[WC] HfSiC2 [#186]: energy of formation = -0.1 eV per atom
[SevenNet-l3i5 (machine-learned potential)] Mo4WCr7V2Ta2 [#121]: energy of formation = 0.0 eV per atom
[LDA] SnTi2S3Se3 [#156] (remark: doubtful: it includes the strain energy of another functional's geometry): energy of formation = -1.1 eV per atom
[PET-OMat-S (machine-learned potential)] intermetallic TaFeCo4 [#216]: energy of formation = -0.1 eV per atom